Formula; Symmetry; System; Theory; Remark; Result
NaPrS2; R-3m, No. 166; -; r2SCAN+rVV10; -; "density of states within about 0.2 eV of the Fermi energy 2.063 states/eV per atom; average Fermi velocity 0.453 10⁵ m/s; spin polarization ratio near the Fermi energy 100 %; max. atomic spin moment ms 1.892 μB"
BaMg2O3; Immm; (100) surface, 3.5 Å film; HSE06; -; "average nearest-neighbour interatomic distance 2.018 Å; extent of the slab's atomic coordinates along the surface normal 1.687 Å; smallest interatomic separation 1.924 Å"
Zr6Ni2Si5Ge; P1; close pair; PBEsol; doubtful: the reference from which the result counts may be unsound; E_int of the pair (< 0 for attraction) -0.029 eV
MoAl4; Cm; Cu substituting for Mo (10-fold site), 1 in 6; MS-B86bl; -; density of states within about 0.4 eV of the Fermi energy 0.319 states/eV per atom
K3Na3Cd3Sn2PbS12; C2, No. 5; -; PBEsol; doubtful: it relaxed to a cell whose proportions differ from the given one's by over 8%; enthalpy of formation -0.78 eV/atom
MgRuSi4; Fmmm, No. 69; neutral point defect Si_i, 24-atom supercell, referenced to the pure elements; WC; doubtful: it includes the strain energy of another functional's geometry; formation energy 2.09 eV
ZrV2Te6; C2/m, No. 12; two-dimensional structure, 1-layer slab; r2SCAN; -; work function 5.25 eV
ScNiAlN(100) surface; P4/nmm, No. 129; 8.3 Å slab; HSE06; doubtful: it includes the strain energy of another functional's geometry; specific surface energy 1.60 J/m2
Mg2NH; Fd-3m, No. 227; -; PET-MAD-S 1.6 (machine-learned potential); -; enthalpy of formation -0.64 eV/atom
CrPd9Au2; P4/mmm, No. 123; point defect In_Au, 1/4 substitution; HSE06; not the ground state; "spin polarization ratio near the Fermi energy -4.14 %; max. atomic spin moment ms 3.517 μB"
Hf2Se3; P-31c; neutral Hf vacancy (site 2 of 3), 40-atom cell, Hf-rich; vdW-DF-C09; doubtful: it includes the strain energy of another functional's geometry; formation energy 0.46 eV
InAl7PAs7; Cm; neutral In-on-Al antisite (site 2 of 5), 32-atom cell, from the pure elements; SCAN; doubtful: it includes the strain energy of another functional's geometry; formation energy 0.72 eV
MgTi4InC2; P-6m2; neutral In-on-Mg antisite, 32-atom cell; BLYP; -; density of states within about 0.4 eV of the Fermi energy 0.602 states/eV per atom
Y3CoTe; P2_1/m, No. 11; -; r2SCAN; doubtful: it includes the strain energy of another functional's geometry; enthalpy of formation -0.67 eV/atom
V2CGe(11-20) surface; R3m, No. 160; 8.8 Å slab; vdW-DF2; doubtful: it includes the strain energy of another functional's geometry; specific surface energy 1.82 J/m2
Mg5ZnO6(110) surface; P-4m2, No. 115; 4.0 Å slab; PBEsol; -; E_vac − E_VBM 4.60 eV